Simulation summary

Si2N2O in Cmc21, Al migration by the interstitial mechanism, path: the lowest for long-range travel along one line, charge +1
functional: GGA-PBEsol
remark: not checked against measurements
migration energy ΔEm: 0.51 eV
migration volume ΔVm = ∂Em/∂P: -0.4 Å^3
∂Em/∂ε_biax in the (001) plane, tensile strain positive: -43 meV/%
strain sensitivity of the diffusion (migration) barrier, ∂Em/∂ε, uniaxial stress along [100], tension positive: 7 meV/%